[In(CH5N)(H2O)5]³⁺ in aqueous solution, octahedral, singlet, ligand bound by 1 amine N; ligand, in any protonation state: methylamine
functional: B3LYP-D4/C-PCM with no outer waters
bond distance between the indium centre and the ligand's amine N atom: 2.203 Å
min. In–water bond length: 2.218 Å
largest In–Ow bond distance: 2.226 Å